compound & space group & functional & result \\
\hline
Fe$_3$Pt$_2$ & P$\bar{3}$m1 & EAM (force field) & C44 29.21 GPa; polycrystalline Poisson's ratio ν (Hill average) 0.400; aggregate compressional wave velocity V$_P$ 4.465 km/s; v$_t$ (polycrystal) 1.820 km/s; θ$_D$^el 256.1 K \\
WTi$_2$Al$_3$ & Amm2 & HSE06 & electronic density of states near the Fermi level (within about 0.2 eV) 0.429 states/eV per atom \\
BaPt$_2$P & I4$_1$/amd & LDA & electronic density of states near the Fermi level (within about 0.2 eV) 0.363 states/eV per atom \\
Cr2FePt9 & P4/mmm & BEEF-vdW & net spin moment 0.87 μB/atom \\